DFT results

HgGeSb2 in I-42d / HSE06 (remark: doubtful) / theoretical largest gap near E_F: 0.224 eV / theoretical ε(lowest unoccupied) − ε(highest occupied): 0.224 eV